BiW2S4Cl3 (10-12) surface in P312; r2SCAN (remark: may be polar); specific surface energy 0.50 J/m²
Ca4Ru6O19 (2 1 1) surface in I23; r2SCAN; specific surface energy 1.06 J/m²
tetragonal Mo5Si3 in I4/mcm, (411) surface; r2SCAN; specific surface energy 2.58 J/m²
Sc6Ge2VS6 in Fm-3m, (100) surface; r2SCAN; specific surface energy 0.73 J/m²
Mg9MnO10 (1 0 0) surface in Cmmm; r2SCAN+U; specific surface energy 0.93 J/m²
Li7TlAg32F40 in P1, (011) surface; r2SCAN (remark: may be polar); specific surface energy 0.52 J/m²
NaBeAlTe3 in C2/c, (110) surface; r2SCAN+rVV10; specific surface energy 0.40 J/m²
Ba2PdH4 (1 0 1) surface in P21/c; r2SCAN+rVV10; specific surface energy 0.63 J/m²
TbNiIrAs2 in P4/nmm, (112) surface, no spin; r2SCAN; specific surface energy 0.94 J/m²
BiRhS (2 1 0) surface in P213; r2SCAN; specific surface energy 0.98 J/m²
Lu2HfSnS6 (0 0 1) surface in C2/m; r2SCAN+rVV10; specific surface energy 0.24 J/m²
La6(OH)As5F in P2/m, (001) surface; r2SCAN+D4; specific surface energy 0.12 J/m²
Ta14NbSn (0 1 0) surface in Cmmm; r2SCAN; specific surface energy 2.43 J/m²
LuAgS2 (0 1 1) surface in Pnma; r2SCAN (remark: perhaps lowered by a distortion); specific surface energy 0.57 J/m²
AcThB4C2 (10-14) surface in R-3m; r2SCAN; specific surface energy 1.40 J/m²
Be2TeSe (0 0 1) surface in Cmmm; r2SCAN+rVV10; specific surface energy 0.51 J/m²
Si17O6N14 in P21, (10-1) surface; r2SCAN; specific surface energy 2.11 J/m²
tetragonal PbVO3 (2 0 1) surface; r2SCAN+rVV10 (remark: may be polar); specific surface energy 0.99 J/m²
W35C37 (21-30) surface in P-6m2; r2SCAN; specific surface energy 3.91 J/m²
In3AsSe3 (5 1 1) surface in Cm; r2SCAN+rVV10; specific surface energy 0.59 J/m²
Zn3AsTe2 (11-20) surface in P63mc; r2SCAN+rVV10; specific surface energy 0.36 J/m²
SrYRh2 (0 0 1) surface in Pmmn; PBEsol; specific surface energy 0.34 J/m²
Ta4CN3 (21-30) surface in P-6m2; r2SCAN; specific surface energy 2.92 J/m²
Ni2Al5Ge (1 0 -1) surface in P21/m, spin-unpolarized; r2SCAN; specific surface energy 1.23 J/m²
MgSbTe3 (0001) surface in R3m; r2SCAN; specific surface energy 0.02 J/m²
InAl2P3 (0 2 1) surface in Cc; r2SCAN; specific surface energy 1.11 J/m²
PtSi2 (3 3 1) surface in Fm-3m; r2SCAN; specific surface energy 0.95 J/m²
InGaS3 (10-10) surface in P61; r2SCAN; specific surface energy 0.47 J/m²
Ta7V3O20 (0 0 1) surface in Cmmm; r2SCAN; specific surface energy 1.64 J/m²
Sr12RuGe3H6O4 (3 0 1) surface in Im-3; r2SCAN (remark: may be polar); specific surface energy 0.88 J/m²
Mn2Co3Ni (1 1 1) surface in Cmmm; r2SCAN; specific surface energy 2.38 J/m²
SmWN3 in Pna21, (100) surface; r2SCAN; specific surface energy 1.34 J/m²